Compound & Space group & Case & Theory & Remark & Defect formation energy [eV] \\
\hline
Si4Ge3Sn & P3m1 & neutral Ge interstitial, 32-atom cell, from the pure elements & MACE-MPA-0 (machine-learned potential) & - & 1.96 \\
Ti2GaAs3 & P-6m2 & neutral As vacancy (6-fold site), 24-atom cell, from the pure elements & GGA-PBE & - & 3.23 \\
TaHgO$_{3}$ & Pm$\bar{3}$m, #221 & neutral vacancy on the O sublattice (V$_\text{O}$), pure-element reservoirs, 40-atom supercell & GGA-PBE & - & 3.50 \\
ordered Hf$_{0.5}$Ti$_{0.5}$Si & P2$_{1}$/m, #11 & neutral vacancy on the Ti sublattice (V$_\text{Ti}$), pure-element reservoirs, 32-atom supercell & optB88-vdW & doubtful: it includes the strain energy of another functional's geometry & 3.04 \\
WGeSi & I4mm, #107 & neutral W-on-Ge antisite (W$_\text{Ge}$), pure-element reservoirs, 27-atom supercell & GGA-PBEsol & - & 2.87 \\
Zr$_{2}$HfSiO$_{8}$ & I$\bar{4}$, #82 & neutral O self-interstitial (O$_\text{i}$), pure-element reservoirs, 24-atom supercell & MACE-MPA-0 (machine-learned potential) & - & 2.03 \\
Zr$_{2}$GeSiO$_{8}$ & P$\bar{4}$m2, #115 & neutral vacancy on the Zr sublattice (V$_\text{Zr}$), pure-element reservoirs, 24-atom supercell & GGA-PBEsol & - & 17.79 \\
IrO2 & P42/mnm & neutral Ir vacancy, 24-atom cell, Ir-rich & PET-OMat-S (machine-learned potential) & - & 2.63 \\